| crystal | system | theory | remark | result |
|---|---|---|---|---|
| otherwise adsorbate-free Si0.5Ge0.5(001) 2×1 surface, epitaxially strained to Si (−2.0%) | reaction SiHCl* → SiH* + Cl* (decomposition of an adsorbed fragment; the group's Cl moves to a surface Si atom that is two bonds from its site) bridging the two atoms of one dimer (Si and Si), 2.36 nm² cell | rev-vdW-DF2//r2SCAN+rVV10 | r2SCAN+rVV10 missed its lab check on barriers; may be too high, as neighbouring dimers tilt alike at a saddle; one random arrangement of the alloy | reaction barrier 0.47 eV; activation energy of the reverse reaction 0.51 eV |
| otherwise clean Ge(001)-2×1 | reaction H* + H* → H2(g) (recombinative desorption) at facing atoms of two dimer rows (Ge-H and Ge-H), 2.56 nm² cell | r2SCAN+rVV10 | this method missed its lab check on barriers | reaction barrier 1.86 eV; ΔE‡_rev (adsorbed products) 1.08 eV |